Calculated properties

Crystal & Symmetry & Method & Result \\
\hline
HgCd3S4 & Pmn21 & r2SCAN+SOC & valence-band spin-splitting energy 0.00 meV; conduction band spin-splitting energy 0.00 meV \\
Sr₂B₅O₉(OH) & P2₁/c & DFT-r2SCAN & n-type DOS effective mass 0.71 m0; conduction band effective density of states Nc at 300 K 1.5e+19 per cm³; spacing of the two lowest CBs 0.30 eV; hole eff. mass 12 m0; valence band DOS mass 11 m0; Nv at 300 K 8.7e+20 per cm³ \\